According to Meep, on r²SCAN with the gap of HSE06, magnesium cadmium nitride (Mg₂CdN₂) in I4/mmm, No. 139 (gap: HSE06, wavelength: 213, period: 100, width: 30, height: 150) has a wire-grid extinction ratio at 213 nm of 39.9 dB and a wire-grid transmittance at 213 nm of 34 %.
According to DFT-r2SCAN, cobalt hafnium telluride (CoHfTe) in F4̄3m, No. 216 has a formation energy of -0.3 eV/atom.
According to r²SCAN+rVV10, cesium tin iodide (CsSn₂I₅) in C2/m, No. 12 (remark: without LO-TO splitting) has a highest zone-center phonon of 110 cm-1.
According to derived from AMSET without the carriers' screening of phonons (r²SCAN's bands fitted to HSE06's, with spin-orbit coupling), and from the phonons' Boltzmann equation (r²SCAN+rVV10), magnesium tin antimonide (MgSnSb₂) in I4̄2d, No. 122 (temperature: 300) has a peak figure of merit with electrons at 600 K for the lattice scaled from 300 K of 0.63.
According to DFT-r2SCAN, zinc beryllium telluride (ZnBe₂Te₃) in Cmc2₁, No. 36 has a density of 5.27 g/cm³, an energy above competing phases of 11 meV/atom and a cohesive energy of 3.14 eV/atom.
According to Meep, on r²SCAN, GaAlO2 in R-3m has a wire-grid extinction ratio at 248 nm of 9.2 dB and a wire-grid transmittance at 248 nm of 45 %.
At the r²SCAN's bands fitted to HSE06's (with spin-orbit coupling) level, In₂SiTe in I4̄2d, No. 122 (temperature: 300, bands: hse06, carriers: electrons, doping: 19) shows a band gap of the bands used, in HSE06 with spin-orbit coupling of 0.98 eV.
According to r²SCAN+rVV10, lead palladium oxide (PbPdO₂) in Imma, No. 74 has a density of 9.61 g/cm³, a cohesive energy of 4.28 eV/atom and a states at Fermi level of 0.019 per eV per atom.